* α-cristobalite SiO2(101) with 4.9 single silanols per nm², band of the Si-O stretch of OH bonded to Si (mixed with the motion of the slab's own bonds; bend of OH bonded to Ge; 6 modes per cell) at the reacting site before the step Ge-O-H* + HfCl4 → Ge-O-HfCl3* + HCl (earlier: GeCl4 binds at O-H and loses Cl as HCl, then H2O replaces the grafted group's Cl with OH, releasing HCl (three times)), 1.6 nm² cell: PBEsol (remark: not checked against measurements) per-cell infrared absorption intensity for light polarized normal to the surface 300 km/mol
* β-Si$_3$N$_4$(0001) with surface densities of 6.0 nm⁻² for NH$_2$ and 6.0 nm⁻² for NH, band of the N-H stretch of weakly hydrogen-bonded NH bonded to Hf and Si (one mode per cell) at the reacting site after the step N-Hf(NH2)(NMe2)2* + NH3 → N-Hf(NH2)2(NMe2)* + HNMe2 (earlier: Hf(NMe2)4 binds at N-H and loses NMe2 as HNMe2, then NH3 replaces the grafted group's NMe2 with NH2, releasing HNMe2), simulation cell of 1.5 nm²: r2SCAN+rVV10 (remark: not checked against measurements; the product may have lower forms) per-cell infrared absorption intensity for light polarized normal to the surface 1.4 km/mol